- Y$_{4}$Hf$_{2}$As$_{5}$P in Cm, #8, [010] axis strained by +2.4%, remaining dimensions unchanged: r²SCAN density of states N(E) averaged over approximately E$_{F}$ ± 0.4 eV 0.272 states/eV per atom, strain energy E$_{s}$ 7.033 meV/atom, σ (uniaxial, tension positive) 4.150 GPa
- TaHf$_{7}$N$_{4}$ in P3m1, #156, biaxially strained by +1.6% in the (0001) plane: r²SCAN+rVV10+SOC density of states N(E) averaged over approximately E$_{F}$ ± 0.4 eV 0.518 states/eV per atom
- Cu$_{8}$Sn$_{3}$ in C2/m, #12: MS0 density of states N(E) averaged over approximately E$_{F}$ ± 0.4 eV 0.291 states/eV per atom
- C4N5S3 in P-1, at 1 GPa: LDA density of states N(E) averaged over approximately E$_{F}$ ± 0.4 eV 0.172 states/eV per atom
- Co$_{2}$AgS$_{4}$ in Fd$\bar{3}$m, #227, at p = 5 GPa: r²SCAN density of states N(E) averaged over approximately E$_{F}$ ± 0.4 eV 0.453 states/eV per atom
- LaCo$_{4}$B in P6/mmm, #191, in the ferromagnetic phase: r²SCAN density of states N(E) averaged over approximately E$_{F}$ ± 0.4 eV 0.866 states/eV per atom, spin polarisation near the Fermi level -61.93 %, max. atomic spin moment m$_{s}$ 1.854 μB
- NbSn$_{2}$ in Fddd, #70, at p = 3 GPa: GGA-PBEsol density of states N(E) averaged over approximately E$_{F}$ ± 0.4 eV 0.517 states/eV per atom
- LaCrO4 in I41/a, spins ferromagnetic: GGA-PBEsol density of states N(E) averaged over approximately E$_{F}$ ± 0.4 eV 0.394 states/eV per atom, spin polarisation near the Fermi level 96.03 %, max. atomic spin moment m$_{s}$ 0.894 μB
- TaW$_{2}$SiGe in Pmc2$_{1}$, #26, in the unit cell of TaNb$_{2}$SiGe: r²SCAN density of states N(E) averaged over approximately E$_{F}$ ± 0.4 eV 0.585 states/eV per atom
- HfZrTi2As2 in Cmmm: SCAN density of states N(E) averaged over approximately E$_{F}$ ± 0.4 eV 0.539 states/eV per atom
- NbMoTe$_{4}$ in P$\bar{3}$m1, #164, biaxially strained by +2% in the (0001) plane: LDA density of states N(E) averaged over approximately E$_{F}$ ± 0.4 eV 0.470 states/eV per atom
- Zr3CrSe8 in P-3m1: rev-vdW-DF2 density of states N(E) averaged over approximately E$_{F}$ ± 0.4 eV 0.354 states/eV per atom, spin polarisation near the Fermi level 48.82 %, max. atomic spin moment m$_{s}$ 2.612 μB